Simulation summary

DFT-r2SCAN gives gallium grain-boundary diffusion along the CSL Σ5 (210)[001] symmetric tilt boundary in face-centred cubic aluminum (remark: this method missed its lab check) an energy of the substitutional Ga above the most stable state of Ga there of 0.00 eV, an energy of the pair of substitutional Ga and a vacancy on Al sites above the most stable state of Ga there of 0.43 eV and an energy of the Ga interstitial or interstitialcy above the most stable state of Ga there of 0.24 eV.